Calculated properties

compound  case  functional  remark  result
the reaction CuO(acac)* → Cu(acac)* + O* on Cu(111)  acac: acetylacetonate  rev-vdW-DF2  the saddle has no imaginary mode on a rigid slab  Cu-O distance in the transition state (breaking bond) 2.77 Å; net Bader charge on the adsorbate in the transition state -1.00 e; zero-point correction to the forward barrier -0.01 eV
SiH3N(CH3)2* dissociation into SiH2N(CH3)2* and H* on the Si-terminated C49-TiSi2(021) surface (a < c < b)  -  optB88-vdW//rev-vdW-DF2  the same calculation in rev-vdW-DF2 missed its lab check; the surface itself rearranges  activation barrier from the adsorbed reactant 0.08 eV; energy of the transition state relative to the gas-phase reactant -1.08 eV